[r2SCAN on HSE06 geometries] α-Al2O3 (R-3c), La on Al's site next to Zr on Al's site, charge -1, spin 1, about C1 symmetry: total net spin on aluminum atoms = 0.06 electrons, total net spin on lanthanum atoms = 0.32 electrons, total net spin on oxygen atoms = 0.53 electrons, total net spin on zirconium atoms = 1.09 electrons